r2SCAN meta-GGA gives Zn2SnO4 (P4122) with 6.25% of the Zn sites occupied by Ti (1.5×10²¹ cm⁻³) (periodic array of neutral dopants, site beside 6 O, at the undoped r2SCAN lattice, site symmetry 2, no spin-orbit coupling) (remark: not checked against measurements) a Ē_d,maj − EV of the lowest Ti d level in the CB of 2.89 eV, a lower edge of the lowest majority-spin Ti d band in the conduction band relative to the VBM of 2.80 eV, a maximum energy of the lowest majority-spin Ti d-like conduction-band resonance above E_VBM of 3.05 eV, a degree of filling of the lowest majority-spin titanium d impurity level in the conduction band of 100 % and a Ti site-projected fraction of the lowest majority-channel Ti d-like CB state of 77 %.